Formula  Symmetry  Case  Method  Remark  Result
Hf4NbC2N3  I4mm  -  DFT (PBEsol)  -  density of states within about 0.4 eV of the Fermi energy 0.288 states/eV per atom
RhLaBa2  P4/nmm  -  DFT (r2SCAN)  -  enthalpy of formation -0.35 eV per atom
Te4O9  R-3  As substitutional on Te (6-fold site), site fraction 1/8  r2SCAN+D3(BJ)  doubtful  net spin magnetisation per cell 0.999 μ_B
CoZrBC  -  (100)-oriented film, film thickness ~10 Å, plane indexed on the ordered lattice, Mn replacing the outermost Co atoms  DFT (PBEsol)  -  density of states within about 0.2 eV of the Fermi energy 0.503 states/eV per atom; near-EF spin polarization -34.69 %; highest spin moment of any atom 2.742 μ_B
V4AgGaC2  P-6m2  N substituting for C, 1 in 8  BEEF-vdW  -  density of states within about 0.4 eV of the Fermi energy 0.658 states/eV per atom
Hf2S3Se  Pm  -  MGGAC  -  calculated band gap 1.46 eV
PbAuNaSe2  P-1  neutral interstitial Se, supercell size: 30 atoms  BLYP  -  calculated maximum gap around the Fermi energy 1.178 eV; calculated energy separation between the highest filled and lowest empty states 1.178 eV
TiNi4Cu  F-43m  neutral Cu vacancy, 24-atom cell, from the pure elements  hybrid DFT (HSE06)  doubtful: it includes the strain energy of another functional's geometry  defect formation energy 2.03 eV